Calculated properties

binary-encounter-Bethe (BEB) theory on G0W0 levels//ωB97X-D3(BJ) predicts that gaseous AcOnBu (name: butyl acetate) (remark: this method missed its lab check) has a peak electron-impact total ionization cross section (TICS) of 19.2 Å².
ωB97M-V/SMD//B3LYP-D4 gives the reaction HCl + In(OH)₂(OInCl₂(H₂O))(H₂O) → InCl₃(H₂O) + In(OH)₃(H₂O) in water (undissociated molecules at 1 mol/L in pure water, no explicit solvent) (remark: checked against only a few measurements) a ΔrG(25 °C) of -40.0 kJ mol⁻¹ and an electronic energy change of the reaction of -26.2 kJ mol⁻¹.
r2SCAN meta-GGA predicts that the La_Zr–Nb_Zr complex in m-ZrO₂ (in its lowest form at each charge) (remark: not checked against measurements) has a ΔV_rel (q = -1, EF = EV) of 11.2 Å³ and a relaxation volume in charge state -1 with the Fermi level at the conduction band minimum of 11.1 Å³.
LAK on r²SCAN geometries predicts that an O atom (bonded to 1 In, 1 Ga and 1 Zn; 3.52 Å from the defect) at interstitial H (charge -1; as a hydroxyl; nearest metals In at 2.7 Å, In at 2.7 Å, In at 2.7 Å, In at 2.8 Å and Ga at 3.1 Å) in amorphous indium gallium zinc oxide with an atomic ratio of In:Ga:Zn = 3:1:1 (remark: such values missed their lab check; a learned potential made the glass; metals trap two of the electrons, and in HSE06 such forms are almost never as stable as charge +1; includes a lasting rearrangement of the glass) has a ¹⁷O quadrupolar coupling constant C_Q of 4.12 MHz.
DFT (PBEsol) gives the band of the rock of CH3 bonded to Si (mixed with the rock of CH3 bonded to Mo and Si; the higher in wavenumber of 2 such; one mode per cell) at the reacting site before the step Cl* + SiMe3* → SiMe3Cl (earlier: SiMe3Cl dissociates at its bond to Cl) on bare Mo(110) (1.1 nm² cell) (remark: such values missed their lab check in r2SCAN+rVV10) an ω_harm of 786 cm-1.
transition-state theory with Eckart tunneling on PBE0-D3(BJ)//ωB97X-D3(BJ) gives the gas-phase ligand exchange MoHCp(CO)3 + SiH2Cl2 → MoCpCl(CO)3 + SiH3Cl (remark: not checked against measurements; part of the path wasn't followed, so the barrier may be higher) a common logarithm of the high-pressure limiting rate coefficient in cm³ molecule⁻¹ s⁻¹ at 100 °C of -37.2, a common logarithm of the high-pressure limiting rate coefficient in cm³ molecule⁻¹ s⁻¹ at 200 °C of -32.5, a common logarithm of the high-pressure limiting rate coefficient in cm³ molecule⁻¹ s⁻¹ at 300 °C of -29.4 and a common logarithm of the high-pressure limiting rate coefficient in cm³ molecule⁻¹ s⁻¹ at 400 °C of -27.3.
harmonic transition-state theory on r²SCAN+rVV10//rev-vdW-DF2 gives the reaction Ru(PF3)2* → Ru(PF3)* + PF3* on Ru/Si-terminated CsCl-type RuSi(110) precovered with 6.2 P per nm² (0.97 nm² cell) (remark: the same calculation in rev-vdW-DF2 missed its lab check on clean surfaces' barriers; the surface itself rearranges; the layer rearranges into a higher form than its reference, and a lower one may exist) a log10 of the forward rate constant in s⁻¹ at 200 °C of -0.4, a log10 of the forward rate constant in s⁻¹ at 300 °C of 2.1, a log10 of the forward rate constant in s⁻¹ at 400 °C of 3.9 and a log10 of the backward rate constant in site⁻¹ s⁻¹ at 300 °C and unit coverages of 4.5.
LAK on r²SCAN geometries predicts that a Zn atom (bonded to 4 O; 3.55 Å from the defect) at an O vacancy (charge 0; the missing O was bonded to 1 In and 2 Zn; nearest metals In at 1.3 Å, Zn at 1.7 Å, Zn at 2.7 Å, Zn at 2.8 Å and Zn at 3.2 Å) in amorphous indium gallium zinc oxide with an atomic ratio of In:Ga:Zn = 5:1:6 (remark: such values missed their lab check; a learned potential made the glass; includes a lasting rearrangement of the glass) has a ⁶⁷Zn quadrupolar coupling constant C_Q of 25.6 MHz.
r²SCAN on HSE06 geometries predicts that the Ag_Zn–F_O complex in ZnO (charge +1, spin 1/2, about Cs symmetry, nucleus: O with 4 Zn at 1.94 to 2.04 Å, 3.04 Å from the atom with the most spin) has a ¹⁷O quadrupole coupling constant of -0.40 MHz and a ∫(ρ↑ − ρ↓) dV over the atom's Voronoi cell of 0.015 electrons.
HISS gives a normal Si–Si bond carrying an added S atom close to the Si(001)/SiO₂ interface (0.2 Å into the amorphous SiO2 from interface 2) (remark: one site in one model; includes a wider rearrangement of the stack; not checked against measurements) a sulfur binding energy (positive when bound, relative to the free atom) for a charge-conserving reaction at q = 0 of 2.21 eV, a sulfur binding energy referenced to the free atom for a Fermi level at the silicon valence band edge (positive when bound) of 2.21 eV, an Eb vs. free S atom (EF at Si midgap, positive if bound) of 2.21 eV and an energy gained on binding a free sulfur atom when the Fermi level lies at the conduction band minimum of silicon of 2.21 eV.
DFT-LDA predicts that perovskite-type BaTiO₃ with 1 Mg on the Ti sublattice and 1 vacancy on the O sublattice per 8 formula units (lowest arrangement found, stress-free, space group Cm, pseudocubic axes a ≤ b ≤ c) (remark: the same calculation in r2SCAN+rVV10 missed its lab check; the cell is polar, so this may be a frozen ferroelectric's response) has an a-axis soft-mode frequency of 83 cm-1, a polar soft-mode frequency ωSM along b of 83 cm-1, a frequency of the c-polarised soft phonon of 150 cm-1, a soft-mode share of the a-axis lattice permittivity of 0.35, a soft-mode share of the b-axis lattice permittivity of 0.35 and a fraction of the c-axis ionic permittivity due to the soft mode of 0.17.
LAK on r²SCAN geometries predicts that an O atom (bonded to 1 Ga and 2 Zn; 3.52 Å from the defect) at interstitial H (charge +1; as a hydroxyl; nearest metals Ga at 2.4 Å, Zn at 2.7 Å, Ga at 2.8 Å, Zn at 2.8 Å and Ga at 3.4 Å) in amorphous ternary oxide containing gallium and zinc in a mole ratio of 1 to 1 (remark: such values missed their lab check; a learned potential made the glass; the sign means little, as η is near 1) has a ¹⁷O quadrupolar coupling constant C_Q of 3.56 MHz.
DD-PBE0 on HSE06 geometries predicts that the Si_Hf–Ti_Hf complex in baddeleyite-type HfO₂ (charge +1, spin 1/2, about C1 symmetry, nucleus: Si with 5 O at 1.70 to 1.88 Å, part of the defect, 1.77 Å from the atom with the most spin) (remark: a lower, rearranged state exists) has a ∫(ρ↑ − ρ↓) dV over the atom's Voronoi cell of -0.007 electrons.
LAK on r²SCAN geometries gives a Ga atom (bonded to 4 O at 1.82 to 1.88 Å) (the lower in coupling of 2 such) in amorphous ternary oxide containing gallium and zinc in a mole ratio of 2 to 1 (defect-free, quenched sample 6) (remark: such values missed their lab check; a learned potential made the glass) a C_Q (e²qQ/h) of ⁷¹Ga of -6.9 MHz.
RPBE//r²SCAN+rVV10 predicts that the etch step (*N)2SiF2 + HCl(g) → (*N)SiClF2 + *NH (HCl breaking the Si-N back bond; once the site has reacted with 1 HF) on β-Si₃N₄(101̄0) (NH₂: 4.5 nm⁻², NH: 4.5 nm⁻²) (1.32 nm² cell) (remark: not checked against measurements; other bonds change too) has a reaction energy at the most favourable site found (product relative to separated reactants) of -0.16 eV.
rev-vdW-DF2 predicts that Ni(CH2CHCH2)Cp adsorbed on Ni/Si-terminated NiSi(010) (axes b < a < c) has a minimum Ni-Ni bond length between adsorbate and surface of 2.39 Å and a minimum adsorbate–surface C–Ni distance of 2.14 Å.
r2SCAN meta-GGA gives a Zn atom (neighbours O at 1.88, 1.90 and 1.95 Å; nearest metal In at 3.02 Å; 4.5 Å from the defect) at an O vacancy holding one H (charge 0; as H on metal; the missing O was bonded to 3 In; nearest metals In at 2.0 Å, In at 2.3 Å, Zn at 2.8 Å, In at 2.8 Å and Zn at 3.2 Å) in amorphous ternary oxide containing indium and zinc in a mole ratio of 1 to 1 (remark: not checked against measurements; a learned potential made the glass; it may ionize in a larger cell; the isotropic part lacks core polarization; this form is never the stable one in HSE06) a contact hyperfine coupling to the Zn-67 nucleus of 35.3 MHz, a smallest-magnitude principal component of the zinc-67 hyperfine interaction of 28.6 MHz, a ⁶⁷Zn hyperfine coupling Ayy (intermediate-magnitude principal value) of 31.8 MHz and a largest-magnitude principal value of the ⁶⁷Zn hyperfine tensor of 45.6 MHz.
HSE06 hybrid DFT predicts that the B_C–Mg_Si complex in 4H-SiC (4H polytype, charge -2, spin 1/2, on the quasi-cubic site of C and the quasi-cubic site of Si, about C3v symmetry, nucleus: Si with 4 C at 1.82 to 1.91 Å, 4.95 Å from the atom with the most spin, mean of 3 alike) (remark: the isotropic part lacks core polarization) has a ²⁹Si isotropic hf coupling (Axx + Ayy + Azz)/3 of -2.75 MHz and an anisotropic HF interaction constant b for ²⁹Si (defined by A∥ = a + 2b) of -0.73 MHz.
HSE06 ΔSCF on r²SCAN geometries predicts that the Mg_Ga–Beᵢ complex in GaN (charge +1, atom: Be with 3 N at 1.66 to 1.71 Å, 1 Mg at 2.26 Å and 4 Ga at 2.26 to 2.60 Å, part of the defect) (remark: such values missed their lab check, which had only other elements) has a Be 1s BE shift referenced to the beryllium-on-gallium defect with charge -1 of 2.22 eV.
binary-encounter-Bethe (BEB) theory on G0W0 levels//ωB97X-D3(BJ) gives gaseous SiH3(CH2Ph) (name: (benzyl)silane) (remark: not checked against measurements) an electron-impact ionisation rate coefficient for Maxwellian electrons at kT = 2 eV of 6.8e-16 m³/s, an electron-impact ionisation rate coefficient for Maxwellian electrons at kT = 3 eV of 5.1e-15 m³/s, an electron-impact ionisation rate coefficient for Maxwellian electrons at kT = 5 eV of 3.1e-14 m³/s and an electron-impact ionisation rate coefficient for Maxwellian electrons at kT = 10 eV of 1.6e-13 m³/s.
HSE06 hybrid DFT predicts that the B_Al–Ga_Al complex in AlN (charge +1, spin 1/2, about C1 symmetry, nucleus: N with 4 Al at 1.87 to 1.90 Å, 2.9 Å from the atom with the most spin, the lower in isotropic coupling's size of 2 such) has a l = 1 component of the spin population in the atom's PAW sphere of 0.028 electrons.
HSE06 on r²SCAN geometries predicts that an O atom (bonded to 1 In, 2 Ga and 1 Zn; to 1 In and 2 Ga without the defect; 3.66 Å from the defect) at an O vacancy (charge +2; the missing O was bonded to 2 Ga and 2 Zn; nearest metals Ga at 2.1 Å, Zn at 2.2 Å, Zn at 2.5 Å, Ga at 2.6 Å and Ga at 3.4 Å) in amorphous indium gallium zinc oxide with an atomic ratio of In:Ga:Zn = 1:2:1 (remark: such values missed their lab check; a learned potential made the glass) has a ¹⁷O quadrupolar coupling constant C_Q of -2.37 MHz.
HSE06 on r²SCAN geometries gives a Ga atom (bonded to 5 O; 2.53 Å from the defect) at interstitial H (charge +1; as a hydroxyl; nearest metals Ga at 2.4 Å, Ga at 2.5 Å, Ga at 2.9 Å, Ga at 3.0 Å and Ga at 3.0 Å) in amorphous ternary oxide containing gallium and zinc in a mole ratio of 5 to 1 (remark: such values missed their lab check; a learned potential made the glass) a C_Q (e²qQ/h) of ⁷¹Ga of -13.0 MHz.
r2SCAN meta-GGA predicts that B on Si's site with added H near the interface of pseudomorphic Si0.75Ge0.25 on Si(001) (7.5 Å into the Si from interface 1) (remark: one site in one model; not checked against measurements) has a binding energy (positive if bound) relative to interstitial H 6.8 Å into the Si (Fermi level at the VBM of Si0.75Ge0.25) of 0.86 eV, a binding energy (positive if bound) relative to interstitial H 6.8 Å into the Si (Fermi level at mid-gap of Si0.75Ge0.25) of 0.86 eV and a binding energy (positive if bound) relative to interstitial H 6.8 Å into the Si (Fermi level at the CBM of Si0.75Ge0.25) of 0.32 eV.
r2SCAN meta-GGA predicts that Fe-doped Σ3 (112)[11̄0] symmetric tilt grain boundary of fcc Cu (substituting for Cu on the boundary plane, one solute atom per 0.63 nm²) (remark: this method missed its lab check) has an E_seg relative to a substitutional site in bulk Cu (negative if bound) of 0.00 eV.
r²SCAN+rVV10 gives a Cl atom (bonded to Zr; one of 2 alike) of intact adsorbed ZrCl4 on clean (110) surface of GaAs (coverage 0.74 per nm²) a length of the Cl–Zr bond of 2.33 Å and a height h above the top non-H atom of the adsorbate-free slab of 3.6 Å.
binary-encounter-Bethe (BEB) theory on G0W0 levels//ωB97X-D3(BJ) gives gaseous Te(OMe) (name: methoxotellurium) (remark: this method missed its lab check) a peak electron-impact total ionization cross section (TICS) of 10.2 Å².
LAK on r²SCAN geometries predicts that a Ga atom (bonded to 4 O at 1.83 to 1.89 Å) in amorphous ternary oxide containing indium and gallium in a mole ratio of 1 to 2 (defect-free, quenched sample 4) (remark: such values missed their lab check; a learned potential made the glass) has a C_Q (e²qQ/h) of ⁷¹Ga of -18.7 MHz.
RPBE//rev-vdW-DF2 predicts that the reaction Rh(C2H4)2(acac)* → Rh(CH3C(O)CHC(CH2)O)(C2H4)2* + H* on Rh(111) precovered with 1.3 acac per nm² (1.57 nm² cell, acac: acetylacetonate) (remark: any barrier to entering the layer is left out) has a transition-state energy relative to the gas-phase reactant of 1.69 eV.
DFT (PBEsol) predicts that GaInS₂Se in a single α-In₂Se₃-type layer with bottom-up stacking S, Ga, Se, In, S (relaxed from a polar start, fourfold metal below and sixfold above) (remark: not checked against measurements) has a valence band maximum with respect to the top-surface vacuum level of -6.411 eV and a conduction band minimum relative to the top vacuum level of -5.989 eV.
LAK on r²SCAN geometries predicts that an O atom (bonded to 1 In and 3 Zn at 1.96 to 2.41 Å) in amorphous ternary oxide containing indium and zinc in a mole ratio of 1 to 3 (defect-free, quenched sample 6) (remark: such values missed their lab check; a learned potential made the glass) has a ¹⁷O quadrupolar coupling constant C_Q of -3.50 MHz.
HSE06 hybrid DFT gives a single H₂O (molecular or dissociated into 2 OH) in a-InGaO (In:Ga = 2:1) (mean over sites beside voids) (remark: a learned potential made the glass; not checked against measurements, and a related check on crystals missed) a reaction energy for dissociation of the molecule into two hydroxyls of -0.61 eV.